First-principles data

We ran HSE06 ΔSCF on a Hf atom (bonded to 6 O at 1.97 to 2.40 Å; 3.1 Å from the defect's centre; 1.3 Å into the orthorhombic Hf0.5Zr0.5O2 from the interface) at an O vacancy with added N (charge +5; 1.4 Å into the amorphous SiO2 from the interface) in a stack of o-phase Hf₀.₅Zr₀.₅O₂(100) on an amorphous SiO₂ layer (remark: atoms' shifts narrowly missed their lab check; one small model of the interface; the alloy is an ordered stand-in; includes a wider rearrangement of the stack; atoms move off their sites; the frozen core made Hf's shifts 21% too large in test molecules) and found that its core-level Hf 4f binding-energy shift (relative to the mean line inside the orthorhombic Hf0.5Zr0.5O2 without the defect) is 1.42 eV.

When a Hf atom (bonded to 6 O at 2.03 to 2.29 Å and 1 Al at 3.33 Å; 4.0 Å from the defect's centre; 2.8 Å into the amorphous HfO2 from the electrode's outer plane) at C on O's site (0.4 Å outside the electrode's outer plane) in a stack of amorphous HfO2 between Ti3AlC(001) electrodes is calculated with LAK ΔSCF on r2SCAN geometries (remark: atoms' shifts narrowly missed their lab check; one small model of the interface; includes a wider rearrangement of the stack; atoms move off their sites; the stack's own moments are left out; without the defect, a final state screened by an electron from the metal, up to 1 eV under the poorly screened one; a final state screened by an electron from the metal, up to 1 eV under the poorly screened one; the frozen core made Hf's shifts 21% too large in test molecules), the core-level Hf 4f binding-energy shift (relative to the same atom without the defect) is -0.56 eV.

We ran PBEsol ΔSCF on r2SCAN geometries on the yttrium–vacancy complex (YHf–VO) in zircon-type HfSiO₄ (charge +1, atom: Hf with 7 O at 2.05 to 2.38 Å, 2.4 Å from the defect) (remark: such values missed their lab check, which had only other elements; the frozen core may make Hf's shifts 10 to 20% too large) and found that its core-level Hf 4f binding-energy shift (relative to the perfect crystal) is 0.51 eV.

We ran r2SCAN ΔSCF on the hafnium–phosphorus complex (HfGe–PGe) in α-quartz GeO₂ (charge +1, atom: Hf with 4 O at 1.92 to 2.01 Å, part of the defect) (remark: such values missed their lab check, which had only other elements; the frozen core may make Hf's shifts 10 to 20% too large) and found that its core-level Hf 4f binding-energy shift (relative to Hf on Ge's site at charge 0) is 1.00 eV, its initial-state part of the Hf 4f shift (relative to Hf on Ge's site at charge 0) is 0.97 eV and its final-state (screening) part of the Hf 4f shift (relative to Hf on Ge's site at charge 0) is 0.03 eV.

We ran PBEsol ΔSCF on r2SCAN geometries on the hafnium–oxygen complex (Hf_{Ga}–Oᵢ) in β-Ga₂O₃ (C2/m, no. 12) (charge -1, on the Ga site with 6 O at 1.94 to 2.07 Å, atom: Hf with 7 O at 2.04 to 2.31 Å, part of the defect) (remark: such values missed their lab check, which had only other elements; the frozen core may make Hf's shifts 10 to 20% too large) and found that its core-level Hf 4f binding-energy shift (relative to Hf on Ga's site at charge +1) is -1.49 eV.

We ran r2SCAN ΔSCF on HSE06 geometries on a Hf atom (bonded to 7 O at 2.04 to 2.25 Å; 4.9 Å into the amorphous HfO2 from the SiO2/HfO2 interface nearest the channel's lower face) in a stack of dielectric stack of HfO₂ on nitrided SiO₂ on the (001) surface of silicon (remark: atoms' shifts narrowly missed their lab check; one small model of the interface; a final state kept from drawing electrons into an empty level; the frozen core made Hf's shifts 21% too large in test molecules) and found that its core-level Hf 4f binding-energy shift (relative to the mean line inside the amorphous HfO2) is 0.15 eV.

When the hafnium–hydrogen complex (Hf_{La}–Hᵢ) in hexagonal La₂O₃ (P3̄m1, no. 164) (charge +2, on the O site with 4 La at 2.37 to 2.45 Å, atom: Hf with 5 O at 2.01 to 2.12 Å and 1 H at 2.51 Å, part of the defect) is calculated with r2SCAN ΔSCF (remark: such values missed their lab check, which had only other elements; the frozen core may make Hf's shifts 10 to 20% too large), the core-level Hf 4f binding-energy shift (relative to Hf on La's site at charge +1) is -0.01 eV, the initial-state part of the Hf 4f shift (relative to Hf on La's site at charge +1) is -0.05 eV and the final-state (screening) part of the Hf 4f shift (relative to Hf on La's site at charge +1) is 0.04 eV.

We ran r2SCAN ΔSCF on a Hf atom (bonded to 1 N at 2.03 Å and 5 O at 2.11 to 2.21 Å; bonded to the added N; 3.2 Å into the monoclinic HfO2(010) from the electrode's outer plane) at N on O's site (4.5 Å into the monoclinic HfO2(010) from the electrode's outer plane) in a stack of monoclinic HfO2(010) between Mo(110) electrodes with 5.6 more O per nm² (remark: atoms' shifts narrowly missed their lab check; one small model of the interface; without the defect, a final state screened by an electron from the metal, up to 1 eV under the poorly screened one; the frozen core made Hf's shifts 21% too large in test molecules) and found that its core-level Hf 4f binding-energy shift (relative to the same atom without the defect) is -0.49 eV.

When the carbon–lanthanum complex (CO–LaHf) in HfZrO₄ (Pc, no. 7) (polar orthorhombic phase, Hf and Zr in alternate (001) planes, charge -1, on the O site with 2 Hf at 2.12 to 2.24 Å and 2 Zr at 2.15 to 2.26 Å, atom: Hf with 6 O at 2.02 to 2.26 Å and 1 C at 2.13 Å, 2.1 Å from the defect) is calculated with r2SCAN ΔSCF (remark: such values missed their lab check, which had only other elements; the frozen core may make Hf's shifts 10 to 20% too large), the core-level Hf 4f binding-energy shift (relative to the perfect crystal) is -0.98 eV, the initial-state part of the Hf 4f shift (relative to the perfect crystal) is -0.74 eV and the final-state (screening) part of the Hf 4f shift (relative to the perfect crystal) is -0.24 eV.

We ran PBEsol ΔSCF on HSE06+D3(BJ) geometries on a Hf atom (bonded to 1 H at 1.87 Å and 6 O at 2.03 to 2.51 Å; bonded to the added H; 2.7 Å into the amorphous HfO2 from the interface) at interstitial H (charge -1; 1.2 Å into the amorphous HfO2 from the interface) in a stack of monolayer WSe₂ capped with amorphous HfO₂ (remark: atoms' shifts narrowly missed their lab check; one small model of the interface; the frozen core made Hf's shifts 21% too large in test molecules) and found that its core-level Hf 4f binding-energy shift (relative to the mean line inside the amorphous HfO2 without the defect) is -0.82 eV, its initial-state part of the Hf 4f shift (relative to the mean line inside the amorphous HfO2 without the defect) is -0.73 eV and its final-state (screening) part of the Hf 4f shift (relative to the mean line inside the amorphous HfO2 without the defect) is -0.09 eV.

When a Hf atom (bonded to 7 O at 2.01 to 2.30 Å; 3.1 Å from the defect's centre; 3.1 Å into the monoclinic HfO2(010) from the electrode's outer plane) at interstitial H (2.1 Å into the monoclinic HfO2(010) from the electrode's outer plane) in a stack of TiN(001)/m-HfO₂(010)/TiN(001) stack with 7.5 extra O atoms per nm² is calculated with LAK ΔSCF on r2SCAN geometries (remark: atoms' shifts narrowly missed their lab check; one small model of the interface; the shift's zero is unsure by a few tenths of an eV; the frozen core made Hf's shifts 21% too large in test molecules), the core-level Hf 4f binding-energy shift (relative to the mean line 3 to 5.5 Å from the metal in the monoclinic HfO2(010) without the defect) is -0.02 eV.

When a Hf atom (bonded to 5 O at 1.92 to 2.19 Å; 2.5 Å from the defect's centre; 6.7 Å into the amorphous HfO2 from the interface) at an O vacancy (charge +2; 5.2 Å into the amorphous HfO2 from the interface) in a stack of amorphous HfO2 on monolayer WS2 is calculated with HSE06 ΔSCF on HSE06+D3(BJ) geometries (remark: atoms' shifts narrowly missed their lab check; one small model of the interface; includes a wider rearrangement of the stack; the frozen core made Hf's shifts 21% too large in test molecules), the core-level Hf 4f binding-energy shift (relative to the same atom without the defect) is 0.71 eV.

When a Hf atom (bonded to 5 O at 1.95 to 2.31 Å and 1 S at 2.52 Å; 2.3 Å from the defect's centre; 2.2 Å into the amorphous HfO2 from the interface) at an O vacancy (charge 0; 1.1 Å into the amorphous HfO2 from the interface) in a stack of amorphous HfO2 on monolayer MoS2 is calculated with r2SCAN ΔSCF on HSE06+D3(BJ) geometries (remark: atoms' shifts narrowly missed their lab check; one small model of the interface; includes a wider rearrangement of the stack; atoms move off their sites; the frozen core made Hf's shifts 21% too large in test molecules), the core-level Hf 4f binding-energy shift (relative to the mean line inside the amorphous HfO2 without the defect) is -0.79 eV.

When the barium–vacancy complex (BaHf–VO) in baddeleyite-type HfO₂ (charge -2, on the O site with 3 Hf at 2.04 to 2.14 Å, atom: Hf with 6 O at 2.10 to 2.32 Å, 2.0 Å from the defect) is calculated with HSE06 ΔSCF on r2SCAN geometries (remark: such values missed their lab check, which had only other elements; the frozen core may make Hf's shifts 10 to 20% too large), the core-level Hf 4f binding-energy shift (relative to the perfect crystal) is -1.24 eV.

When the hafnium–oxygen complex (Hf_{Y}–Oᵢ) in C-type Y₂O₃ (charge -1, on the Y site with 6 O at 2.25 to 2.33 Å, atom: Hf with 7 O at 2.06 to 2.45 Å, part of the defect) is calculated with PBEsol ΔSCF on r2SCAN geometries (remark: such values missed their lab check, which had only other elements; the frozen core may make Hf's shifts 10 to 20% too large), the core-level Hf 4f binding-energy shift (relative to Hf on Y's site at charge +1) is -0.55 eV.